First-principles data

When monoclinic CuIr2La2 [C2/c] is calculated with r2SCAN meta-GGA, the ΔEf is -0.60 eV atom⁻¹.